* γ-polytype InSe (R3m) where Br occupies 3.12% of the Se sites, dopant density 5.3 × 10²⁰ cm⁻³, bulk layered crystal, periodic array of neutral dopants, site beside 3 In (in its layer's upper half, along z), at the undoped r2SCAN+rVV10 lattice, site symmetry 3m: r²SCAN+rVV10 (remark: not checked against measurements; another form is close in energy, and other methods may prefer it) mean nearest-neighbor distance of Br 2.826 Å, displacement of Br from the lattice site 0.10 Å, mean nearest-neighbor distance of the replaced atom in the undoped host 2.645 Å
* amorphous In-Ga-Zn oxide (In:Ga:Zn = 1:1:4), O atom (neighbours Ga at 1.91 Å (which has 4 O), Zn at 2.03 Å (4 O), Zn at 2.10 Å (4 O), Zn at 2.11 Å (4 O); 4.36 Å from the defect) at an O vacancy holding one H (charge 0; as H on metal; the missing O was bonded to 1 In and 2 Zn; nearest metals Zn at 1.6 Å, In at 2.1 Å, In at 2.5 Å, Ga at 3.0 Å and Zn at 3.0 Å): HSE06 on r²SCAN geometries (remark: a learned potential made the glass; this form is never the stable one in HSE06) net s spin on the atom (in its PAW sphere) 0.005 electrons, net p spin on the atom (in its PAW sphere) 0.036 electrons
* the gas-phase protolysis Ta(CH3O)3(NH2)2 + NH3 → Ta(CH3O)2(NH2)3 + CH3OH: r²SCAN-D4//ωB97X-D3(BJ) (remark: the same calculation in ωB97M-V missed its lab check on transition metals' reaction enthalpies) reaction enthalpy at 298 K 61.7 kJ/mol
* hydroxylated monoclinic HfO₂(-111) surface (2.3 terminal OH/nm², 2.3 bridging OH/nm²), O atom (in Cl2OV; bonded to V, and to Hf of the surface) of the adsorbed product of the step O-H* + VOCl3 → O-VOCl2* + HCl, surface coverage 0.76 nm⁻²: r²SCAN ΔSCF on r²SCAN+rVV10 geometries (remark: its lab check passed, but had no case like this; the product may have lower forms) core-level O 1s binding energy (from the vacuum level of the adsorbate-free surface, calibrated to one measured line) 535.79 eV, core-level O 1s binding-energy shift (relative to the substrate's own line) 0.58 eV, initial-state part of the O 1s shift (relative to the substrate's own line) 0.92 eV, final-state (screening) part of the O 1s shift (relative to the substrate's own line) -0.34 eV
* a single W adatom on Mo(110) with Ag in a quarter of its top layer: transition-state theory on RPBE with r²SCAN+rVV10's prefactor (remark: not checked against measurements; the adatom is metastable, as it's lower once it enters or rearranges the surface; the added element's arrangement is assumed) rate per path of hopping in the easiest direction (25 °C) 9.2e-13 s⁻¹, rate per path of hopping in the easiest direction (100 °C) 7.5e-08 s⁻¹, rate per path of hopping in the easiest direction (250 °C) 0.029 s⁻¹, rate per path of hopping in the easiest direction (400 °C) 37 s⁻¹
* amorphous In-Zn oxide (In:Zn = 1:3), O atom (bonded to 1 In and 3 Zn; 3.55 Å from the defect) at an O vacancy (charge +2; the missing O was bonded to 1 In and 3 Zn; nearest metals Zn at 2.1 Å, Zn at 2.1 Å, In at 2.5 Å, Zn at 2.8 Å and In at 3.3 Å): DFT-r2SCAN (remark: not checked against measurements; a learned potential made the glass; without the cell's charged background, about 0.2 eV higher per unit of positive charge; with the core hole its sign may differ) initial-state O 1s binding-energy shift (relative to its element's mean in the defect-free film) 0.67 eV, initial-state O 1s binding-energy shift (relative to the same atom without the defect) 0.17 eV
* In-Ga-Zn oxide (amorphous, 1:3:6 metal atomic ratio), O atom (bonded to 1 Ga and 3 Zn; 3.09 Å from the defect) at an O vacancy (charge +2; the missing O was bonded to 2 Ga and 1 Zn; nearest metals Ga at 1.6 Å, Ga at 2.0 Å, Zn at 2.4 Å, Ga at 3.3 Å and Zn at 3.3 Å): LAK on r²SCAN geometries (remark: such values missed their lab check; a learned potential made the glass; includes a lasting rearrangement of the glass) quadrupole coupling C_Q of ¹⁷O 3.38 MHz
* reaction Co(CH2CHCH2)(CO)3(g) + 2 SiCl4(g) + 3 H2(g) → CoSi2(s) + 3/2 C2H2(g) + 3 CO(g) + 8 HCl(g): optB88-vdW//rev-vdW-DF2 (remark: this method missed its lab check, putting depositions too far uphill) electronic reaction energy 10.85 eV, reaction free energy with each gas at 1 bar (200 °C) 5.75 eV, reaction free energy with each gas at 1 bar (300 °C) 4.78 eV, reaction free energy with each gas at 1 bar (400 °C) 3.82 eV
* the aqueous cleavage of the Si-C bond of Si(OH)2F-CH2SiH3 (a cluster model of SiC or SiCO) by F⁻ with NH4⁺, 3 further explicit waters, etchant at 1 mol/L, its parts already together, associative path: ωB97M-V/SMD//B3LYP-D4 (remark: this method missed its lab check) Gibbs energy barrier at 25 °C (largest rise from the reactants or any minimum reached first) 148.6 kJ/mol, log10 of the Eyring rate per bond in s⁻¹ (25 °C, 1 mol/L of preassociated etchant) -13.2
* the reaction AlH2F* → AlHF* + H* on Al/Ru-terminated RuAl(110): harmonic transition-state theory on optB88-vdW//rev-vdW-DF2 (remark: the same calculation in rev-vdW-DF2 missed its lab check on barriers) log10 of the forward rate constant in s⁻¹ (200 °C) 12.3, log10 of the forward rate constant in s⁻¹ (300 °C) 12.4, log10 of the forward rate constant in s⁻¹ (400 °C) 12.6, log10 of the reaction probability per collision from the gas (300 °C) 0.0
* bare Si(100), with buckled dimers (p(2×2)), F atom (bonded to Si of the surface; one of 3 alike) of reacted ClF3 (split into Cl (on Si) and 3 × F (on Si)), coverage 0.85 per nm²: PBEsol ΔSCF on r²SCAN+rVV10 geometries (remark: not checked against measurements; other products may be lower) core-level F 1s binding-energy shift (relative to F bonded to Cl in gaseous ClF3, a mean over 3 such atoms) -2.74 eV
* polar Pca2_1 HfO₂(001) slab between the Ti faces of two TiN(111) electrodes shorted together, 8 cation planes thick, rock-salt TiN strained to fit the film, abrupt single-domain model, polarization counted from cubic fluorite, with 1/2 O added and 1/2 H added for each outermost cation at its top interface: LDA on r²SCAN+rVV10 geometries (remark: not checked against measurements) difference between the polarities in the two interfaces' mean electron barrier (polarized up minus down) -0.04 eV, energy difference between the polarities (polarized up minus down) -0.37 J/m²
* surface reaction NH₂(ads) + O(ads) → NH(ads) + OH(ads) on Si-terminated HfSi(210) (lattice parameters b < c < a): optB88-vdW//rev-vdW-DF2 (remark: not checked against measurements) reaction energy (each species adsorbed separately) 0.23 eV
* tellurium-doped GaAlAs₂ (P-4m2) containing 6.8×10²⁰ cm⁻³ of substitutional Te_As (3.12% of that sublattice), atomically ordered alloy, neutral dopants on a regular lattice, r2SCAN cell of the dopant-free crystal, SOC off: TASK on r²SCAN geometries (remark: the same calculation in HSE06 missed its lab check) calculated change in the band gap on doping (between the host-like band edges) -0.006 eV
* aluminum nitride, C-H pair (C_N–Hᵢ), charge +4, C1 symmetry, local vibrational mode: the highest of 4, mainly a stretch of C-H: HSE06 at r²SCAN's lattice (remark: the structure may be metastable in r2SCAN) harmonic wavenumber 3204 cm-1
* regular C-C bond near the interface of SiO₂ with the (0001) and (000-1) faces of 4H-SiC (model 4), 1.1 Å into the 4H-SiC from interface 1, the Si face, (0001), of 4H-SiC against SiO2, total charge 0, reaction: C-C + H2S → C-SH + H-C: RPBE (remark: one path at one site in one model; an end point may not be fully relaxed; the path dips below its end; not checked against measurements) energy of the final state relative to the neutral site alone and H2S in the gas 4.05 eV
* encounter complex in the gas-phase protolytic reaction of VCl₄ with N₂H₄ yielding V(NH₂NH)Cl₃ and HCl, S = 1/2: ωB97X-D3(BJ) H-Cl distance (bond that the reaction forms) 2.66 Å, H-Cl Mayer bond order (bond that the reaction forms) 0.03
* amorphous oxide of Ga and Zn in the atomic ratio 5:1, Ga atom (bonded to 4 O; 3.90 Å from the defect) at interstitial H (charge +1; as a hydroxyl; nearest metals Ga at 2.3 Å, Ga at 2.8 Å, Ga at 2.9 Å, Zn at 2.9 Å and Ga at 3.1 Å): DFT-r2SCAN (remark: such values missed their lab check; a learned potential made the glass) quadrupole coupling C_Q of ⁷¹Ga -19.5 MHz, field-gradient asymmetry η 0.57
* bromellite (beryllium oxide), La dopant on a Be site (La_Be), 1×10²⁰ cm⁻³ of defects in the +1 charge state, neglecting phonon-carrier scattering: r²SCAN + T-matrix and Boltzmann transport (remark: this method missed its lab check on dopants that give free carriers; the defect's scattering is probably a little low) mean phonon-defect scattering rate from the force-constant change alone (3 THz) 6.3 ns⁻¹, mean phonon-defect scattering rate from the force-constant change alone (4 THz) 31 ns⁻¹, mean phonon-defect scattering rate from the force-constant change alone (6 THz) 290 ns⁻¹, mean phonon-defect scattering rate from the force-constant change alone (8 THz) 210 ns⁻¹, mean phonon-defect scattering rate from the force-constant change alone (12 THz) 150 ns⁻¹, mean phonon-defect scattering rate from the force-constant change alone (16 THz) 170 ns⁻¹
* the reaction Rh(EtCp)(chd)* → Rh(cyclo[C(CHCH3)CHCHCHCH])(chd)* + H* on Rh(111) precovered with 7.6 O per nm², 1.57 nm² cell, chd: 1,3-cyclohexadiene: r²SCAN+rVV10//rev-vdW-DF2 (remark: the same calculation in rev-vdW-DF2 missed its lab check on clean surfaces' barriers; the energy of spin polarization is rev-vdW-DF2's; the layer rearranges into a lower form than its reference; includes a transfer of charge that depends on the cell, and is probably overstated; the layer has a lower arrangement that the search missed; the barrier may be too high, as the path starts above the reactants' lowest state; counts from the reactant's rearranged layer; the top may be too high, as its layer is in a higher form than the reactant's; the search may have missed a lower arrangement of the layer; the slab's lower magnetic state isn't used) activation barrier from the adsorbed reactant 0.24 eV
* CoCp(CO)2 adsorbed on bare InP(110), coverage 0.68 per nm², intact: HSE06-D3//r²SCAN+rVV10 (remark: the same calculation in r2SCAN+rVV10 missed its lab check) adsorption energy (negative if bound) -1.05 eV
* amorphous SiOCN with 11% H (modelled as Si40O40N18C10H14), reaction Si-N + H2S → Si-SH + H-N of one molecule with one Si-N bond, at one 1.75 Å bond picked for a low product, with the attacked Si bonded to 2 O and 2 N, and the leaving N to 3 Si at angles of 125° and 126° to the bond: transition-state theory on r²SCAN+rVV10 (remark: not checked against measurements; the glass is a bond-switching model; no tunnelling or back reaction) log10 of the prefactor in s⁻¹ (including the zero-point term, 25 °C) 10.6, log10 of the rate constant in s⁻¹ (once the molecule is beside the bond, 400 °C) -1.2, log10 of the rate per bond in s⁻¹ (in equilibrium with the gas at 1 bar, 400 °C) -3.9, log10 of the prefactor in s⁻¹ (including the zero-point term, 400 °C) 10.7, log10 of the rate constant in s⁻¹ (once the molecule is beside the bond, 900 °C) 3.9, log10 of the rate per bond in s⁻¹ (in equilibrium with the gas at 1 bar, 900 °C) -0.1
* amorphous In-Ga-Zn oxide (In:Ga:Zn = 5:1:3), In atom (bonded to 5 O; 3.87 Å from the defect) at interstitial H (charge -1; as H on metal; nearest metals Zn at 1.7 Å, In at 1.9 Å, Zn at 2.5 Å, Ga at 2.9 Å and In at 3.2 Å): HSE06 on r²SCAN geometries (remark: such values missed their lab check, which had only other elements; a learned potential made the glass; usually not the lowest form at this charge) quadrupole coupling C_Q of ¹¹⁵In 262 MHz
* Si replacing a dangling-bond Al atom whose three back-bonds go to N, near the Si₃N₄/Al₀.₂₅Ga₀.₇₅N interface on the polar faces of Al₀.₂₅Ga₀.₇₅N, 0.7 Å from interface 1 on the Al₀.₂₅Ga₀.₇₅N side, metal-face Al₀.₂₅Ga₀.₇₅N(0001) in contact with Si₃N₄: DFT-HSE06 (remark: one site in one model; this method missed its lab check) transition level above valence band of Al0.25Ga0.75N (+1/0) 2.50 eV